Calculations on CsInZr2O6 (P4/mmm) with SevenNet-l3i5 (machine-learned potential) (remark: without LO-TO splitting) yield a highest zone-center phonon frequency of 745 cm⁻¹.
With r2SCAN meta-GGA, we obtain for hexagonal Sc2Zn2CP2 (P-6m2, #187) a computed band gap of 0.0 eV.
Calculations on orthorhombic TaW7N8 (Fmm2, #42) with GGA-PBEsol yield a density of 16.13 g/cm³, a mean distance to the nearest neighbour of 2.183 Å, a lattice constant a of 5.713 Å, a lattice constant b of 11.51 Å, a lattice constant c of 9.890 Å and a mean distance from the W site to its 6 nearest neighbours of 2.188 Å.
With PBE+D3, we obtain for orthorhombic InB6Sb7 (Fmm2, #42) a computed band gap of 0.0 eV.
Calculations on trigonal Sc2GaN3 (P-3m1, #164) (-0.5% biaxial strain in the (0001) plane) with HSE06 hybrid DFT yield a computed smallest direct gap of 3.179 eV.
Calculations on orthorhombic TiVGe2Si2 (F222, #22) with vdW-DF yield a density of states within about 0.2 eV of the Fermi level of 0.427 states/eV per atom.
With r2SCAN+rVV10, we obtain for orthorhombic InB5As6 (Amm2, #38) (remark: doubtful: it includes the strain energy of another functional's geometry) a formation energy of 0.5 eV per atom.
With PET-OMAD-S (machine-learned potential), we obtain for Hg2ZnS2Se (I-4m2) (remark: without LO-TO splitting) a highest zone-center phonon frequency of 277 cm⁻¹.
Calculations on orthorhombic RhCo (Imma, #74) with MACE-MPA-0 (machine-learned potential) yield a volume of 13 Å³ per atom.
With MACE-MPA-0 (machine-learned potential), we obtain for rhombohedral LaAl3O6 (R3, #146) (on the lattice of InAl3O6) an elastic constant C44 of 88.58 GPa, a Poisson's ratio (Hill average) of 0.288, a longitudinal speed of sound in a polycrystal of 8.545 km/s, a transverse speed of sound in a polycrystal of 4.664 km/s and an elastic Debye temperature of 725.9 K.
Calculations on NaLaZr2O6 (Fm-3m) with GGA-PBEsol yield a volume of 14 Å³ per atom.
With GLLB-SC, we obtain for orthorhombic HfGeSi2O8 (Imm2, #44) (+1% biaxial strain in the (001) plane) a mean electron effective mass of 0.42 electron masses.
Calculations on cubic YHF (F-43m, #216) with SevenNet-0 (machine-learned potential) yield a lowest optical phonon at the zone centre (negative if imaginary) of 229.3 cm⁻¹.
Calculations on trigonal GaAlBN3 (P3m1, #156) (at 5 GPa) with GGA-PBEsol yield a lowest optical phonon at the zone centre (negative if imaginary) of 136.3 cm⁻¹.
With r2SCAN meta-GGA, we obtain for tetragonal Sr2TiSnO6 (P4/mmm, #123) (remark: doubtful) a mean electron effective mass of 0.70 electron masses.
With GGA-PBEsol, we obtain for tetragonal LaYAl2O6 (I-42m, #121) a volume of 10 Å³ per atom.